First-principles data

TlHF2 (space group I4/mcm)
functional: r²SCAN+rVV10
E_f: -1.84 eV/atom

cubic Pt2Ag (space group Fd-3m)
functional: PBE
crystal density: 15.77 g/cm3
energy relative to competing phases: 62 meV per atom
E_coh: 4.50 eV/atom
total DOS at the Fermi energy: 0.41 per eV per atom

10 µm, 3.5×10¹⁵ cm⁻³ doped 3C-BP drift region
functional: VASP (mBJ)
reverse breakdown voltage: 527 V
electric field at α_n = 10⁴ cm⁻¹: 1.00 MV/cm
electron drift velocity at breakdown: 1.26 10⁷ cm/s

triclinic BiCuW2O8 (space group P-1)
functional: r²SCAN+rVV10
E_f: -1.92 eV/atom

tetragonal LiCu4Cl5 (space group I-4)
functional: r²SCAN+rVV10
atomic volume: 19.0 Å^3/atom

NV⁻ in 3C-SiC at (+1, +1, +1)% strain, 3.55% ¹³C and 0.5% ²⁹Si
functional: r²SCAN hyperfine tensors
nuclear-spin memory qubits per defect center: 0.549

(0001)-oriented rhombohedral Li2Lu2Cu2P3 surface (space group R-3m)
functional: r2SCAN
WF: 1.55 eV

monoclinic Sr3Ca2Ti2O7(O2)2 (space group C2/m)
functional: r2SCAN
weighted surface energy of the Wulff shape: 0.69 J/m^2
Wulff area ratio A_{hkl}/A_total for the dominant form: 48 %
Wulff shape flatness: 1.69
particle elongation (Gibbs–Wulff construction): 1.06
ECS sphericity: 0.80
formation energy of a 5-nanometer particle: -2.842 eV/atom

α-hafnium nitride iodide
functional: rev-vdW-DF2
magnetization M: 0.00 μ_B/atom

monoclinic BiCuO2 (space group C2/c)
functional: r2SCAN
electronic contribution to the dielectric constant from r2SCAN: 6.02

TiC on a 1.8 nm/0.77 nm HfO2/SiO2 gate dielectric (1 O-plane N, 4 contact-plane Hf)
functional: drift-diffusion with the PBEsol barrier (HSE06 oxide band edges)
V_GS(th): -0.381 V
number of channel carriers per unit area: 16.7 10¹²/cm²

orthorhombic germanium selenide
functional: r²SCAN+rVV10
magnetization M: 0.00 μ_B/atom

Be-doped (10^19.05 cm⁻³) GaAs alloyed with 40% GaP and grown at 850 °C with an anion share of 0.7
functional: HSE (33% exact exchange) defect energies in mass action
dopant supersaturation: -0.121 eV

monoclinic BaBeSe2 (space group C2/c)
functional: r²SCAN+rVV10
atomic volume: 25.2 Å^3/atom

orthorhombic RbLaV2O7 (space group Amm2)
functional: r2SCAN
E_f: -2.85 eV/atom

orthorhombic Mn3Fe6Ga3Ge2 (space group Pmm2)
functional: r2SCAN
magnetization M: 1.73 μ_B/atom

monoclinic PtS6Cl2 (space group P21/c)
functional: vdW-DF3-opt2
atomic volume: 26.2 Å^3/atom

(11-20)-oriented trigonal SrInIO6 surface (space group P312)
functional: HSE06, with the vacuum from r²SCAN+rVV10
IP (HSE06): 8.72 eV
electron affinity (EA) from the HSE06 hybrid functional: 4.38 eV

Y2Si4CN6 (space group P63)
functional: r2SCAN
E_f: -1.38 eV/atom

NaCl-type magnesium selenide
functional: r²SCAN+rVV10
crystal density: 4.23 g/cm3
energy relative to competing phases: -720 meV per atom
E_coh: 3.73 eV/atom
lab value: density 4.2 g/cm³ (rock salt); MgSe (phase not stated): cohesive energy 662 kJ/mol, or 3.43 eV per atom (heats of formation)

BAs:Be (N_Be = 10^18.1 cm⁻³, T_growth = 900 °C, anion share = 1)
functional: our DFT code (r²SCAN)
log₁₀ of the valence-band hole concentration in cm⁻³: 17.95
E_A − E_V: 0.0464 eV
dopant supersaturation: -0.603 eV

Ge2ON2 (space group Cmc21)
functional: HSE06
computed bandgap energy: 4.45 eV

ZnGa7Te8 (space group R3m), (11-20) surface
functional: r2SCAN
surface formation energy: 0.42 J/m^2

ZnTe:Li (N_Li = 10^20.5 cm⁻³, T_growth = 1000 °C, anion share = 1)
functional: VASP (PBEsol with hybrid band edges)
log₁₀ of the valence-band hole concentration in cm⁻³: 18.92
log10 of the solubility limit in cm⁻³: 21.08
dopant supersaturation: -0.0914 eV